First-principles data

HSEsol predicts that an isolated sheet of ordered HfPtSe1.5S0.5Te2 (remark: doubtful: the cells may differ in a second way, such as a distortion that only some of them made, so their differences needn't come from the stated change) has a calculated bandgap of 0.41 eV.